amorphous oxide with a metal composition of In:Ga:Zn = 4:1:1, In atom (bonded to 6 O; 3.77 Å from the defect) (the lower in coupling of 2 such) at an O vacancy (charge +2; the missing O was bonded to 2 In, 1 Ga and 1 Zn; nearest metals Ga at 2.3 Å, In at 2.3 Å, In at 2.5 Å, Zn at 2.7 Å and In at 3.6 Å) / r2SCAN (remark: such values missed their lab check, which had only other elements; a learned potential made the glass; includes a lasting rearrangement of the glass) / quadrupole coupling C_Q of ¹¹⁵In -115 MHz / field-gradient asymmetry η 0.86
amorphous oxide with a metal composition of In:Ga:Zn = 4:2:3, In atom (bonded to 6 O; 3.14 Å from the defect) at interstitial H (charge -1; as a hydroxyl; nearest metals In at 2.4 Å, In at 2.5 Å, Ga at 2.9 Å, Ga at 2.9 Å and In at 3.1 Å) / LAK on r²SCAN geometries (remark: such values missed their lab check, which had only other elements; a learned potential made the glass; it may ionize in a larger cell; metals trap two of the electrons, and in HSE06 such forms are almost never as stable as charge +1; includes a lasting rearrangement of the glass) / quadrupole coupling C_Q of ¹¹⁵In -49 MHz
amorphous InGaZnO4 of low density (5.24 g/cm³), In atom (with a share of the trapped electrons; neighbours O at 2.10, 2.13 and 2.25 Å; nearest metal In at 3.03 Å; 3.24 Å from the defect) at an O vacancy holding one H (charge -1; as H on metal; the missing O was bonded to 2 Ga and 2 Zn; nearest metals Ga at 1.8 Å, Zn at 2.5 Å, Ga at 2.9 Å, In at 3.3 Å and Zn at 3.5 Å) / r2SCAN (remark: such values missed their lab check, which had only other elements; a learned potential made the glass; it may ionize in a larger cell; metals trap two of the electrons, and in HSE06 such forms are almost never as stable as charge +1; includes a lasting rearrangement of the glass) / quadrupole coupling C_Q of ¹¹⁵In 267 MHz / field-gradient asymmetry η 0.81
amorphous In-Ga-Zn oxide (In:Ga:Zn = 10:1:1), In atom (bonded to 7 O at 2.17 to 2.44 Å), defect-free, quenched sample 3 / HSE06 on r²SCAN geometries (remark: such values missed their lab check, which had only other elements; a learned potential made the glass) / quadrupole coupling C_Q of ¹¹⁵In -125 MHz
amorphous oxide with a metal composition of In:Ga:Zn = 3:1:1, In atom (bonded to 6 O; 2.89 Å from the defect) at interstitial H (charge +1; as a hydroxyl; nearest metals In at 2.4 Å, In at 2.8 Å, Zn at 2.8 Å, In at 2.8 Å and In at 2.9 Å) / HSE06 on r²SCAN geometries (remark: such values missed their lab check, which had only other elements; a learned potential made the glass) / quadrupole coupling C_Q of ¹¹⁵In 173 MHz
amorphous oxide with a metal composition of In:Ga:Zn = 1:1:2, In atom (bonded to 6 O; 2.70 Å from the defect) at interstitial H (charge -1; as a hydroxyl; nearest metals Ga at 2.5 Å, In at 2.7 Å, Ga at 2.8 Å, In at 3.0 Å and Zn at 3.1 Å) / r2SCAN (remark: such values missed their lab check, which had only other elements; a learned potential made the glass; the structure isn't a minimum in HSE06; metals trap two of the electrons, and in HSE06 such forms are almost never as stable as charge +1; includes a lasting rearrangement of the glass) / quadrupole coupling C_Q of ¹¹⁵In 176 MHz / field-gradient asymmetry η 0.45
amorphous oxide with a metal composition of In:Ga:Zn = 1:3:6, In atom (with a share of the trapped electrons; neighbours O at 2.13, 2.14, 2.17 and 2.52 Å; nearest metal Ga at 2.73 Å; 2.66 Å from the defect) at interstitial H (charge -1; as a hydroxyl; nearest metals Ga at 2.4 Å, Zn at 2.6 Å, In at 2.7 Å, In at 2.7 Å and Zn at 3.0 Å) / HSE06 on r²SCAN geometries (remark: such values missed their lab check, which had only other elements; a learned potential made the glass; metals trap two of the electrons, and in HSE06 such forms are almost never as stable as charge +1) / quadrupole coupling C_Q of ¹¹⁵In 349 MHz / field-gradient asymmetry η 0.38
amorphous In-Ga-Zn oxide (In:Ga:Zn = 1:3:2), In atom (bonded to 5 O and 1 H; to 5 O without the defect; 1.83 Å from the defect) at interstitial H (charge -1; as H on metal; nearest metals Zn at 1.8 Å, In at 1.8 Å, Ga at 2.6 Å, Zn at 2.9 Å and Zn at 3.0 Å) / LAK on r²SCAN geometries (remark: such values missed their lab check, which had only other elements; a learned potential made the glass; usually not the lowest form at this charge) / quadrupole coupling C_Q of ¹¹⁵In 272 MHz
amorphous indium zinc oxide with an atomic In:Zn ratio of 1:5, In atom (bonded to 5 O; 2.91 Å from the defect) at interstitial H (charge -1; as a hydroxyl; nearest metals Zn at 2.4 Å, Zn at 2.5 Å, In at 2.6 Å, Zn at 2.7 Å and In at 2.9 Å) / LAK on r²SCAN geometries (remark: such values missed their lab check, which had only other elements; a learned potential made the glass; it may ionize in a larger cell; metals trap two of the electrons, and in HSE06 such forms are almost never as stable as charge +1) / quadrupole coupling C_Q of ¹¹⁵In -163 MHz
amorphous indium gallium oxide with an atomic In:Ga ratio of 3:1, In atom (neighbours O at 2.10, 2.10, 2.12, 2.17 and 2.21 Å; nearest metal In at 3.17 Å; 2.52 Å from the defect) at an O vacancy (charge +2; the missing O was bonded to 3 In and 1 Ga; nearest metals Ga at 1.9 Å, In at 2.3 Å, In at 2.5 Å, In at 2.5 Å and In at 3.4 Å) / LAK on r²SCAN geometries (remark: such values missed their lab check, which had only other elements; a learned potential made the glass; includes a lasting rearrangement of the glass) / quadrupole coupling C_Q of ¹¹⁵In 299 MHz / field-gradient asymmetry η 0.47
amorphous oxide with a metal composition of In:Ga:Zn = 3:2:1, In atom (bonded to 5 O; to 6 O without the defect; 2.59 Å from the defect) at an O vacancy (charge +2; the missing O was bonded to 4 In; nearest metals In at 2.4 Å, In at 2.6 Å, In at 2.6 Å, In at 2.7 Å and Ga at 3.8 Å) / LAK on r²SCAN geometries (remark: such values missed their lab check, which had only other elements; a learned potential made the glass) / quadrupole coupling C_Q of ¹¹⁵In -314 MHz
amorphous In₂O₃, In atom (bonded to 5 O at 2.06 to 2.21 Å), defect-free, quenched sample 3 / r2SCAN (remark: such values missed their lab check, which had only other elements; a learned potential made the glass) / quadrupole coupling C_Q of ¹¹⁵In -227 MHz / field-gradient asymmetry η 0.38